- hexagonal Zr3Os3BP2(10-11) surface in P-62m: DFT (PBEsol) surface energy 2.26 J/m²
- monoclinic MgBeSi2N4(010) surface in Pc: DFT (r2SCAN) surface energy 2.28 J/m²